First-principles data

r²SCAN run on ZrN [#194], (10-10)-oriented surface finished: work function = 3.11 eV; vs experiment: ZrN (Fm-3m): work function 3.9 eV
r²SCAN run on Be4ZnSe5 [#119], temperature: 300, grain: 20 finished: lattice thermal conductivity in its best direction at 300 K by the Boltzmann equation in r2SCAN = 34.48 W/(m K), mean lattice thermal conductivity with one isotope of each element at 300 K by the Boltzmann equation in r2SCAN = 33.96 W/(m K), share of the heat-carrying phonons' scattering that is by four-phonon collisions at 300 K by the Boltzmann equation in r2SCAN = 6.9 %, free path beyond which half of the heat is carried at 300 K by the Boltzmann equation in r2SCAN = 99.6 nm, lattice thermal conductivity along a at 300 K by the Boltzmann equation in r2SCAN = 34.48 W/(m K), lattice thermal conductivity along b at 300 K by the Boltzmann equation in r2SCAN = 34.48 W/(m K)
r²SCAN run on AlMo3Ge4Si [#5] finished: density = 7.92 g/cm³, energy above competing phases = 43 meV/atom, states at Fermi level = 0.33 per eV per atom
anisotropic Eliashberg theory in r²SCAN run on V3N [#4], spin-orbit: if heavy finished: superconducting temperature by anisotropic Eliashberg theory in r2SCAN, with any correction for spin-orbit coupling = 0.4 K
anisotropic Eliashberg theory in r²SCAN run on OsMo6Ge [#200] finished: superconducting temperature by anisotropic Eliashberg theory in r2SCAN = 14.0 K
r²SCAN+rVV10 run on BeS [P42/mnm] finished: shear modulus = 48 GPa, Young's modulus = 122 GPa
r²SCAN+rVV10 run on AuNa [#194] finished: shear modulus = 14 GPa, Young's modulus = 37 GPa
r²SCANh run on CuBiSe2 [#166] finished: calculated band gap = 0.61 eV